Calculated properties

CH3 loss from Si(CH3)3(OC(CH3)(CHC(CH3)(O)))* to give Si(CH3)2(OC(CH3)(CHC(CH3)(O)))* and CH3* on Ir(111); r2SCAN+rVV10//rev-vdW-DF2 (remark: the same calculation in rev-vdW-DF2 missed its lab check); barrier height from the adsorbed reactant to the transition state 1.14 eV; energy of the activated complex relative to the reactant in the gas phase -1.64 eV
Ta(NH2)Br3* → Ta(HBr)(NH)Br2* on the N-terminated ε-TaN(10-11) surface; optB88-vdW//rev-vdW-DF2 (remark: the same calculation in rev-vdW-DF2 missed its lab check; only an estimate, as no saddle converged); barrier height from the adsorbed reactant to the transition state 1.88 eV
*CH2CH → *CH2 + *CH on the Al-terminated (110) facet of Al3Ta; rev-vdW-DF2 (remark: this method missed its lab check); barrier height from the adsorbed reactant to the transition state 1.21 eV
the reaction CH3N(CH2)CH2CN(CH3)CH3* → CH3N(CH)CH2CN(CH3)CH3* + H* on Ni(111); optB88-vdW//rev-vdW-DF2 (remark: the same calculation in rev-vdW-DF2 missed its lab check); barrier height from the adsorbed reactant to the transition state 0.74 eV